Calculated properties

Formula  Space group  Case  Functional  Remark  Result
bixbyite In2O3  Ia-3  point defect Os(In), charge +3, spin 1, on the In site with 6 O at a mean 2.19 Å, about C2 symmetry, nucleus: O with 1 Os at 2.08 Å and 3 In at 2.16 to 2.30 Å, 2.08 Å from the atom with the most spin, mean of 2 alike  DD-PBE0 on HSE06 geometries  -  isotropic ¹⁷O hyperfine coupling a 1.89 MHz; axial ¹⁷O hyperfine coupling b (A∥ = a + 2b) -2.48 MHz; quadrupole coupling eQVzz/h of ¹⁷O -2.84 MHz; net spin on the atom (in its Voronoi cell) 0.027 electrons
gas-phase dissociative ionization e⁻ + GeH(NMe2) → GeH + NMe2⁺ (rearranged) + 2 e⁻  -  -  r²SCAN-D4//ωB97X-D3(BJ)  not checked against measurements  thermochemical threshold energy at 0 K 9.18 eV
m-ZrO2  -  Y(Zr)–Nb(Zr), ground-state configuration in each charge state  DD-r²SCAN  not checked against measurements  relaxation volume (charge +1, Fermi level at the valence band top) 2.0 Å³; relaxation volume (charge +1, Fermi level at the conduction band bottom) 2.3 Å³
Sc-Al compound ScAl  Pm-3m  self-supporting film (orientation (110), thickness 3.1 nm), number of atomic layers N = 13  PBEsol on rescaled r²SCAN geometries  this method missed its lab check on elements' work functions  work function 3.68 eV
monoclinic Ga2O3  -  point defect P(O), O sublattice position coordinated by 3 Ga atoms, mean separation 1.91 Å, total spin magnetization 1 μB (charge state 0), 0 μB (charge state -1)  r²SCAN  one charge is never the lowest (negative U); this method missed its lab check  transition level above valence band (0/-1) 1.98 eV; transition level below conduction band (0/-1) 1.04 eV
low-density amorphous structure of InGaZnO4 at 4.75 grams per cubic centimetre  -  O atom (bonded to 1 In, 1 Ga and 1 Zn; 3.06 Å from the defect) at an O vacancy (charge 0; the missing O was bonded to 2 In and 1 Ga; nearest metals Ga at 1.4 Å, In at 2.0 Å, In at 2.0 Å, Ga at 3.1 Å and Zn at 3.1 Å)  r²SCAN  such values missed their lab check; a learned potential made the glass  quadrupole coupling C_Q of ¹⁷O 5.46 MHz; field-gradient asymmetry η 0.17
rhombohedral LaAlO3  R-3c  Ca on La's site next to interstitial H, charge 0, C1 symmetry, local vibrational mode: the 2nd highest of 3, a bend or wag of H across its bond to O  RPBE at r²SCAN's lattice  -  harmonic wavenumber 1071 cm-1
reactant complex of the gas-phase reaction Hf(MeCp)2(CH3)2 + SiF(OH)(OSiH3)2 → Hf(OSiF(OSiH3)2)(MeCp)(CH3)2 + MeCpH  -  singlet; second reactant: a molecular model of a silanol beside a fluoride; surface modeled: silica; MeCpH: 1-methylcyclopentadiene  ωB97X-D3(BJ)  -  Hf-C distance (bond that the reaction breaks) 2.48 Å; Hf-C Mayer bond order (bond that the reaction breaks) 1.53; H-O distance (bond that the reaction breaks) 0.97 Å; H-O Mayer bond order (bond that the reaction breaks) 0.91; Hf-O distance (bond that the reaction forms) 5.38 Å; Hf-O Mayer bond order (bond that the reaction forms) 0.00
gas-phase dissociative ionization e⁻ + Cr(CO)5(CNMe) → Cr(CO)5 + CNMe⁺ + 2 e⁻  -  CNMe: methyl isocyanide  ωB97M-V//ωB97X-D3(BJ)  -  thermochemical threshold energy at 0 K 13.24 eV
the reaction Rh(EtCp)(CO)2(g) + 0.1786 CH3CH2OH(g) → Rh(s) + 5/7 cyclo[C(CHCH3)CHCHCHCH](g) + 2.179 CH2CO(g)  -  -  CCSD(T) with measured sublimation enthalpies  -  reaction enthalpy at 298 K 3.04 eV
gas-phase abstraction MoH2(EtCp)2 + OH → MoH2(cyclo[C(CH2CH2)CHCHCHCH])(EtCp) + H2O  -  -  ωB97M-V//ωB97X-D3(BJ)  this method missed its lab check on transition metals' reaction enthalpies  reaction enthalpy at 298 K -65.0 kJ/mol; Gibbs energy of reaction at 100 °C and 1 bar -70.0 kJ/mol; Gibbs energy of reaction at 200 °C and 1 bar -71.6 kJ/mol; Gibbs energy of reaction at 300 °C and 1 bar -73.2 kJ/mol; Gibbs energy of reaction at 400 °C and 1 bar -74.9 kJ/mol
non-crystalline Si3N4 functionalized with NH2 at 4.3 groups/nm² and NH at 4.3 groups/nm²  -  O atom (in C11H20O2; bonded to C, and to Si of the surface; accepting an H bond from O) of reacted 2,2,6,6-tetramethyl-3,5-heptanedione (enol) (inserted into a surface Si-N bond), coverage 0.43 × 10¹⁴ cm⁻²  HSE06 ΔSCF on r²SCAN+rVV10 geometries  not checked against measurements; one small patch, and a learned potential made the glass; the surface is metastable, as it has a lower form; other products may be lower  core-level O 1s binding-energy shift (relative to O bonded to C in gaseous Hthd) -1.31 eV
clean GaN(11-20) surface  -  reaction Mg(C5H5)2(g) → MgC5H5* + C5H5* (dissociative adsorption; MgC5H5 goes to the Ga atom and C5H5 to the N atom) at two top atoms that face each other across a trough (bare Ga and bare N), 1.14 nm² slab cell  r²SCAN+rVV10  crowded by its periodic images; the saddle covers only a later part of the step  zero-point correction to the activation barrier (from the adsorbed state) -0.05 eV; zero-point correction to the transition-state energy (relative to the separated reactants) -0.05 eV
reaction Ru(CH2CHCH2)2(cod)* → Ru(CH2CHCH2)2* + cod* on Ru(0001) precovered with 1.9 CH2CHCH2 per nm²  -  1.59 nm² cell, cod: 1,5-cyclooctadiene  optB88-vdW//rev-vdW-DF2  the same calculation in rev-vdW-DF2 missed its lab check on clean surfaces' barriers; DFT didn't follow the whole path; the saddle is mainly another motion than the bond's breaking  activation barrier from the adsorbed reactant 2.19 eV; energy of the transition state relative to the gas-phase reactant 0.83 eV
gas-phase ligand-exchange reaction HfH3Cl + AlH3 → HfH4 + AlH2Cl  -  -  collision-limit rate theory on ωB97M-V//ωB97X-D3(BJ)  not checked against measurements; no saddle was found, and the real rate may be far lower; the pair may be trapped as a complex  log10 of an upper bound on the reaction probability per collision (100 °C, high-pressure limit) -8.5; log10 of an upper bound on the reaction probability per collision (200 °C, high-pressure limit) -6.8; log10 of an upper bound on the reaction probability per collision (300 °C, high-pressure limit) -5.6; log10 of an upper bound on the reaction probability per collision (400 °C, high-pressure limit) -4.8
LiNbO3-type TaLiO3  -  point defect Ti(Li)  DD-RSH-CAM  less sure for a partly filled d or f shell; a charge may not be stable; this method missed its lab check  transition level below conduction band (+1/0) 0.57 eV; transition level below conduction band (0/-1) 0.45 eV